DFT results

With DFT (r2SCAN), we obtain for Sc₈FeCu₂(110) [#12] (4.5 Å thin film) a work function of 2.98 eV.